Computed values

* clean Ir(111), surface Ir atom (bonded to 9 Ir, and to Cl of the adsorbate; level with the adsorbate-free surface's top heavy atom; one of 4 alike) beside reacted SiMe2Cl2 (split into C2H6ClSi (on Ir) and Cl (on Ir)), surface concentration Γ = 0.98 nm⁻²: r²SCAN ΔSCF on r²SCAN+rVV10 geometries (remark: its lab check passed, but had no case like this; other products may be lower) Ir 4f7/2 core-electron binding energy (CEBE) from E<sub>F</sub> on a scale anchored to one measured line 60.42 eV, ΔBE(Ir 4f7/2) vs. the substrate peak -0.39 eV, initial-state contribution to the Ir 4f7/2 core-level shift relative to the substrate peak -0.38 eV, final-state term of ΔE<sub>B</sub>(Ir 4f7/2) relative to the substrate peak -0.01 eV